Calculated properties

formula	space group	system	functional	remark	result
Cu1 F6 Rb1 Sc1	P312	-	DFT (r2SCAN)	-	heat of formation -3.14 eV/atom
As3 Ga5 P2	I-4m2	-	DFT (r2SCAN)	-	mass density 4.862 g/cm³; mean NN distance 2.410 Å; lattice constant a 3.948 Å; cell parameter along the c axis 27.85 Å; avg. NN distance at the Ga site (4 neighbors) 2.416 Å
Co2 Ni2 Pt1 Si10	R3m	pressure: 3 GPa	hybrid DFT (HSE06)	-	atomic volume 13.0 A^3/atom
O3 Pb1 Sr1	Imma	-	MACE-MPA-0 (machine-learned potential)	-	Voigt–Reuss–Hill shear modulus 43.93 GPa; modulus of elasticity (Hill average) 116.0 GPa; Poisson's ratio (Voigt–Reuss–Hill average) 0.320; aggregate compressional wave velocity V<sub>P</sub> 4.731 km/s; transverse wave speed c<sub>T</sub> in a polycrystalline solid 2.434 km/s; Debye temperature derived from elastic moduli 326.5 K
Br3 C2 N1	P2<sub>1</sub>/c	pressure: 1.5 GPa	r2SCAN+rVV10+SOC	-	hole eff. mass (directional harmonic avg.) 2.277 m_0
Cd2 La1 N1 Si1	Cmcm	-	DFT-PBEsol	-	calculated E<sub>gap</sub> 0.00 eV
Ir2 Li1 Sc4	R-3m	-	DFT (LDA)	-	heat of formation -0.69 eV/atom
Ag3AuSb4Te4	P-1	P-1 order with 50% unlike pairs	HSE12s	doubtful: it includes the strain energy of another functional's geometry	total energy with respect to the Cm-ordered phase -0.844 meV/atom